HfSn3Se8 [I-42m] by PET-OMAD-S (machine-learned potential) -> atomic volume 25 Å3/atom
H2Mg2SiO5 [Imm2], biaxially strained by +2% in the (001) plane by DFT (PBEsol) -> me* 0.46 m0
Sb2AsPS8, atomically thin sheet by DFT-LDA -> electron affinity (EA) 4.9 eV
BaSe3 [P-421m], +3% strain along the [100] axis, no transverse cell relaxation by DFT (PBEsol) -> lowest optical phonon frequency at Γ (imaginary shown as negative) 53.83 cm-1
Mg2Zn3Cd3O8 [Pm] by HSE06 hybrid DFT -> computed lowest direct bandgap 2.078 eV
Eu2Os3Al10 [P4/mbm] by PBE+U -> highest spin magnetic moment among all atomic sites 6.660 μB
V6Pd7Ga16 [Fm-3m] by DFT (PBE) -> lattice parameter a 12.27 Å
Sr2RuSnO6 [I4/m], +1.6% strain along the [001] axis, no transverse cell relaxation by DFT (PBEsol) -> density of electronic states g(E) within roughly 0.2 eV on either side of the Fermi level 0.508 states/eV per atom, degree of spin polarisation around EF -99.56 %, highest spin magnetic moment among all atomic sites 1.381 μB, strain energy per atom 2.738 meV/atom, σ (uniaxial, tension positive) 4.532 GPa
Mn3Cu3AsP2 [P-62m] by PET-OMat-S (machine-learned potential) (remark: not the ground state; without LO-TO splitting) -> highest-frequency Γ mode without LO–TO splitting 313 cm-1
Ta2NbN3 [Pmm2] by DFT (PBEsol) -> atomic volume 11 Å3/atom
Ge3Si5 [Amm2], biaxially strained by +3% in the (001) plane by GFN1-xTB (tight binding) (remark: without LO-TO splitting) -> highest-frequency Γ mode without LO–TO splitting 409 cm-1
TiNi15Al4 [P4/mmm] by PET-OMat-S (machine-learned potential) -> atomic volume 11 Å3/atom
Mn6Zn2BN [P4/mmm] by r2SCAN meta-GGA -> total magnetic moment per atom 1.9 Bohr magnetons per atom
Li2LaGa [Fm-3m] by MACE-MPA-0 (machine-learned potential) -> lowest optical phonon frequency at Γ (imaginary shown as negative) 101.8 cm-1
Cd2PI [R3m], biaxially strained by -0.75% in the (0001) plane by DFT (PBEsol) -> out-of-plane strain normal to (0001) 0.479 %
MnFeCo3Ni3 [P-4m2], +2% biaxial strain in the (001) plane by DFT (PBE) -> lattice parameter a 3.632 Å, c 6.865 Å, density 8.504 g/cm³, mean distance to the closest neighbouring atom 2.490 Å, shortest Ni nearest-neighbour distance 2.481 Å, maximum distance from Ni to its first-shell neighbors 2.568 Å